Simulation summary

Q: What does HSE06 give for orthorhombic ZrCaO₃ (space group Pnma)?
A: The energy of formation is -3.42 eV per atom.
When it is measured, the formation enthalpy is -1766.9 kJ/mol (perovskite, 298.15 K).

Q: What does r2SCAN give for Sc3InS6 (space group C2)?
A: The volume is 21.8 Å³ per atom.

Task: estimate the r2SCAN result for the Zr₂HfN₄(0 0 1) surface (space group Cmcm).
Answer: ionization potential 5.55 eV

Q: What does HSE06 give for Ni₂NbScGe₂ (space group R3m)?
A: The calculated least direct gap is 1.52 eV.

Q: What does r²SCANh give for BeGeP₂ (space group I-42d)?
A: The electronic permittivity is 9.09, the lowest optical vibration at Γ is 147 cm⁻¹ and the highest vibration at Γ, with the longitudinal shift is 622 cm⁻¹.

Q: What does r2SCAN give for Ge₂Te₃ (space group P-1)?
A: The calculated band gap is 0.97 eV.

Task: estimate the Boltzmann equation in PET-MAD, on a structure that the potential relaxed and DFT didn't result for CaSnB₂O₆ (space group R-3) (temperature: 300).
Answer: share of the lattice thermal conductivity that is tunnelling between modes at 300 K by the Boltzmann equation in a learned potential 2.68 %, share of the heat-carrying phonons' scattering that is by four-phonon collisions at 300 K by the Boltzmann equation in a learned potential 4.4 %, free path beyond which half of the heat is carried at 300 K by the Boltzmann equation in a learned potential 52.4 nm, lattice thermal conductivity along a at 300 K by the Boltzmann equation in a learned potential 12.63 W/(m K), lattice thermal conductivity along b at 300 K by the Boltzmann equation in a learned potential 12.63 W/(m K) and lattice thermal conductivity along c at 300 K by the Boltzmann equation in a learned potential 7.89 W/(m K)

Task: estimate the r2SCAN result for Y₂AsO (space group Pmmn).
Answer: net moment 0.00 μB per atom

Task: estimate the r²SCAN+rVV10 result for corundum-type In₂O₃ (space group R-3c).
Answer: electrons' distance to the next band at their edge 4.35 eV, holes' least distance to the next band, among the states near their edge 0.00 eV, hole mass in the lightest direction 2.65 mₑ, hole mass in the heaviest direction 3.97 mₑ, distance from the holes' edge to the other spin's 0.00 eV and holes' distance to the next band at their edge 0.14 eV

Task: estimate the r2SCAN result for V2Cr2C3 (space group Cmcm).
Answer: shear modulus 155 GPa and Young's modulus 382 GPa

Q: What does r²SCAN+U give for RaCaCrF7 (space group P21/c)?
A: The energy of formation is -3.76 eV per atom.

Task: estimate the strained cells' stresses (r²SCAN+rVV10) result for Bi₂Sr₄O (space group I4mm).
Answer: longitudinal modulus, as AMSET was given it 75 GPa

Q: What does r2SCAN give for the PdNb₃(0 1 0) surface (space group Cmmm)?
A: The work function is 4.35 eV.

Task: estimate the Boltzmann equation in r²SCAN result for scheelite WSrO₄ (space group I4₁/a).
Answer: share of the lattice thermal conductivity that is tunnelling between modes at 300 K by the Boltzmann equation in r2SCAN 8.04 %, ratio of the best direction's lattice thermal conductivity to the worst's at 300 K by the Boltzmann equation in r2SCAN 1.05, lattice thermal conductivity in its worst direction at 300 K by the Boltzmann equation in r2SCAN 3.02 W/(m K), mean width of the phonons, as a share of their frequency, at 300 K by the Boltzmann equation in r2SCAN 2.24 % and mean lattice thermal conductivity at 300 K by the Boltzmann equation in r2SCAN 3.12 W/(m K)
Experiment gives WSrO4 (I41/a) a thermal conductivity of 3 W/(m K) (single crystal, 298 K).

Task: estimate the r2SCAN result for CaAsP₂ (space group P-1).
Answer: free path beyond which half of the heat is carried at 300 K by the Boltzmann equation in r2SCAN 29.4 nm, share of the heat-carrying phonons' scattering that is by four-phonon collisions at 300 K by the Boltzmann equation in r2SCAN 6.6 % and rise in the lattice thermal conductivity in r2SCAN at 300 K with one isotope of each element 0.4 %

Task: estimate the r2SCAN result for ordered Cd₀.₈Zn₀.₂O (space group I-4).
Answer: lattice thermal conductivity in its best direction at 300 K by the Boltzmann equation in r2SCAN 8.01 W/(m K)

Task: estimate the r²SCANh result for orthorhombic LaScO3 (space group Pnma).
Answer: energy of formation -3.87 eV per atom

Task: estimate the an optimally tuned hybrid (PBE-based, with a spin-orbit correction) result for CdLi₂I₄ (space group I-42m).
Answer: calculated excess of the least direct gap over the band gap, by the optimally tuned hybrid 0.00 eV

Task: estimate the r²SCAN+rVV10 result for the ordered Mg₀.₅Hg₀.₂₅Zn₀.₂₅S(1 0 2) surface (space group I-42m).
Answer: ionization potential 6.46 eV

Q: What does DD-r²SCANH with spin-orbit coupling give for GeSiO4 (space group I-4)?
A: The calculated band gap is 9.63 eV.

Task: estimate the HSE06 result for monoclinic HfO2 (space group P21/c).
Answer: lattice thermal conductivity along a at 300 K by the Boltzmann equation in HSE06 12.41 W/(m K), lattice thermal conductivity along b at 300 K by the Boltzmann equation in HSE06 13.19 W/(m K), lattice thermal conductivity along c at 300 K by the Boltzmann equation in HSE06 10.52 W/(m K), free path beyond which half of the heat is carried at 300 K by the Boltzmann equation in HSE06 38.4 nm, mean lattice thermal conductivity with one isotope of each element at 300 K by the Boltzmann equation in HSE06 12.18 W/(m K) and share of the heat-carrying phonons' scattering that is by four-phonon collisions at 300 K by the Boltzmann equation in HSE06 3.6 %
In the lab, it shows a thermal conductivity of 1.14 W/(m K) (monoclinic).

Q: What does r2SCAN give for the Cd₅RhTb₆(1 2 3) surface (space group Immm)?
A: The surface energy is 1.05 J/m².

Task: estimate the r²SCAN+rVV10 result for K4BeAs2 (space group R-3m).
Answer: calculated least direct gap 1.34 eV

Q: What does r²SCAN, with independent particles give for In₅Pt₂Sc₄ (space group P2/m)?
A: The film's extinction coefficient k at 365 nm is 2.63 and the film's refractive index n at 365 nm is 2.52.